Computed values

Mg5 S3 Se3 Zn1 (R3) by GLLB-SC → theoretical band gap 4.67 eV
B2 Co4 Ge1 La2 Si1 (Amm2) by r2SCAN → theoretical band gap 0.00 eV
C1 N1 Zr2 (Pnnm) by GAM → theoretical band gap 0.00 eV
Al1 B2 Ga1 N4 (Amm2) by PBEsol+D3 → theoretical band gap 3.04 eV
ScNb2Al (P4/mmm) by HISS → theoretical band gap 0.00 eV
Br2 Cl1 Zr1 (Ama2) by r2SCAN+rVV10 → theoretical band gap 0.00 eV
Br4 In1 K2 Na1 (P2/m) by TPSSh → theoretical band gap 3.73 eV
Ca1 Ga2 Pd1 Si1 (Imm2) by HSE06 → theoretical band gap 0.00 eV